Calculated properties

Formula & Space group & Theory & Remark & Result \\
\hline
TlCl2Br & Cm & rVV10 & - & shear modulus (Hill average) 6.50 GPa; Young's modulus (Hill average) 16.95 GPa; Poisson's ratio (Hill average) 0.304 \\
In5AlP2As4 & R3 & MACE-MPA-0 (machine-learned potential) & - & shear modulus (Hill average) 25.63 GPa; Young's modulus (Hill average) 67.31 GPa; elastic constant C11 96.38 GPa; elastic constant C12 50.95 GPa; elastic constant C13 32.94 GPa; elastic constant C33 113.7 GPa \\
Ti4WCo3 & P4/mmm & PET-OMat-S (machine-learned potential) & - & shear modulus (Hill average) 55.76 GPa; Young's modulus (Hill average) 150.1 GPa; elastic constant C11 230.6 GPa; elastic constant C12 155.9 GPa; elastic constant C13 116.6 GPa; elastic constant C33 229.0 GPa \\
ScPtGa & P6_3/mmc & MACE-MPA-0 (machine-learned potential) & - & shear modulus (Hill average) 40.73 GPa; Young's modulus (Hill average) 108.9 GPa; elastic constant C11 214.1 GPa; elastic constant C12 123.0 GPa; elastic constant C13 62.78 GPa; elastic constant C33 131.7 GPa \\
ZnSc2ZrN4 & I-4 & PET-MAD-S 1.6 (machine-learned potential) & - & shear modulus (Hill average) 46.98 GPa; Young's modulus (Hill average) 126.8 GPa; elastic constant C11 177.6 GPa; elastic constant C12 126.3 GPa; elastic constant C13 122.4 GPa; elastic constant C33 168.4 GPa \\
La2CaSnO6 & R-3 & DFT-r2SCAN & - & shear modulus (Hill average) 55.95 GPa; Young's modulus (Hill average) 143.8 GPa; elastic constant C11 223.3 GPa; elastic constant C12 98.60 GPa; elastic constant C13 51.69 GPa \\
Ga6AlP3Sb4 & R3m & PET-OMAD-S (machine-learned potential) & - & shear modulus (Hill average) 30.02 GPa; Young's modulus (Hill average) 76.95 GPa; elastic constant C11 100.9 GPa; elastic constant C12 37.30 GPa; elastic constant C13 33.70 GPa; elastic constant C33 118.6 GPa \\
SrCaPdGa & Amm2 & PET-OMat-S (machine-learned potential) & - & shear modulus (Hill average) 15.27 GPa; Young's modulus (Hill average) 39.19 GPa; Poisson's ratio (Hill average) 0.283; longitudinal speed of sound in a polycrystal 3.358 km/s; transverse speed of sound in a polycrystal 1.848 km/s; elastic Debye temperature 201.5 K \\
La2Pt & I4/mcm & PET-OMat-S (machine-learned potential) & - & shear modulus (Hill average) 14.10 GPa; Young's modulus (Hill average) 38.98 GPa; elastic constant C11 91.12 GPa; elastic constant C12 59.18 GPa; elastic constant C13 31.31 GPa; elastic constant C33 78.54 GPa \\
CdZn4Se4Te & Imm2 & DFT-PBEsol & - & shear modulus (Hill average) 23.84 GPa; Young's modulus (Hill average) 63.03 GPa; Poisson's ratio (Hill average) 0.322; longitudinal speed of sound in a polycrystal 4.044 km/s; transverse speed of sound in a polycrystal 2.074 km/s \\
CuHfN2 & I41/amd & PET-OMat-S (machine-learned potential) & - & shear modulus (Hill average) 76.84 GPa; Young's modulus (Hill average) 201.4 GPa; elastic constant C11 401.6 GPa; elastic constant C12 184.5 GPa; elastic constant C13 125.6 GPa; elastic constant C33 156.1 GPa \\
Ta2Mn & I4/mcm & HISS & doubtful & shear modulus (Hill average) 80.95 GPa; Young's modulus (Hill average) 208.1 GPa; elastic constant C11 254.1 GPa; elastic constant C12 127.2 GPa; elastic constant C13 91.55 GPa; elastic constant C33 325.9 GPa \\